Calculated properties

HSE06 hybrid DFT run on interstitial H near the interface of amorphous ZrO2 on amorphous SiO2, 0.8 Å into the amorphous SiO2 from interface 1, bonded to 1 O at charge +1, bonded to 1 Zr at charge -1 (remark: one site in one model; a metastable level; the H stays a proton, with its electrons on the stack's own atoms; not converged with the cell's size; its depth differs with its charge; this method missed its lab check) finished: (+1/0) charge transition level above the VBM of amorphous ZrO2 = 4.66 eV, separation between the amorphous ZrO2 conduction-band edge and the +1/0 trap level, EC − Et = 0.41 eV, (+1/0) charge transition level above the VBM of amorphous SiO2 = 5.43 eV, separation between the amorphous SiO2 conduction-band edge and the +1/0 trap level, EC − Et = 2.05 eV
r2SCAN meta-GGA run on oxygen vacancy near the a-ZrO2/a-Al2O3 interface, distance to interface 2 = 4.1 Å, in a-ZrO2, Zr coordination number 3 (remark: one site in one model; a metastable level in HSE06; the glass itself may hold the carrier; not converged with the cell's size; a lower structure may be missing; the same calculation in HSE06 missed its lab check) finished: (+2/+1) charge transition level above the VBM of amorphous ZrO2 = 3.49 eV